1. c-Si, (Ge_Si + Se_Si) complex, charge +1, spin 1/2, about C3v symmetry, nucleus: Si with 3 Si at 2.34 to 2.35 Å and 1 Se at 2.51 Å, 4.21 Å from the atom with the most spin, mean of 3 alike: HSE (remark: probably depends on the cell's size; the isotropic part lacks core polarization) ²⁹Si principal hyperfine coupling constant (smallest in magnitude) -6.73 MHz, middle principal silicon-29 HFC value by magnitude -6.76 MHz, ²⁹Si HF tensor principal value Aii (largest in magnitude) -39.9 MHz
2. 4H-SiC [P63mc], O on C's site next to S on C's site, 4H polytype, charge +1, spin 1/2, on the hexagonal site of C and the hexagonal site of C, about C1 symmetry, nucleus: Si with 3 C at 1.83 to 1.85 Å and 1 S at 2.18 Å, 3.05 Å from the atom with the most spin: HSE (remark: probably depends on the cell's size; sensitive to the k-mesh; rough, as it's sensitive to the k-mesh; the isotropic part lacks core polarization) ²⁹Si principal hyperfine coupling constant (smallest in magnitude) -1.56 MHz, middle principal silicon-29 HFC value by magnitude -2.07 MHz, ²⁹Si HF tensor principal value Aii (largest in magnitude) -17.3 MHz
3. ZrSiO4 [I41/amd], Al on Si's site next to a vacancy of O, charge +2, spin 1/2, about C1 symmetry, nucleus: Si with 4 O at 1.61 to 1.68 Å, 3.31 Å from the atom with the most spin: HSE (remark: the isotropic part lacks core polarization) ²⁹Si principal hyperfine coupling constant (smallest in magnitude) 0.37 MHz, middle principal silicon-29 HFC value by magnitude 1.54 MHz, ²⁹Si HF tensor principal value Aii (largest in magnitude) 1.66 MHz
4. HfSiO4 [I41/amd], Ti on Hf's site next to a vacancy of Hf, charge -1, spin 1/2, about C1 symmetry, nucleus: Si with 4 O at 1.61 to 1.69 Å, 1.69 Å from the atom with the most spin: HSE (remark: this charge is never the stable one; the isotropic part lacks core polarization) ²⁹Si principal hyperfine coupling constant (smallest in magnitude) 30.7 MHz, middle principal silicon-29 HFC value by magnitude 33.4 MHz, ²⁹Si HF tensor principal value Aii (largest in magnitude) 34.3 MHz
5. α-quartz SiO2 [P3221], Re on Si's site, charge +2, spin 1/2, about C2 symmetry, nucleus: Si with 4 O at 1.58 to 1.72 Å, 3.27 Å from the atom with the most spin, mean of 2 alike: HSE (remark: the isotropic part lacks core polarization) ²⁹Si principal hyperfine coupling constant (smallest in magnitude) -9.67 MHz, middle principal silicon-29 HFC value by magnitude -9.70 MHz, ²⁹Si HF tensor principal value Aii (largest in magnitude) -14.2 MHz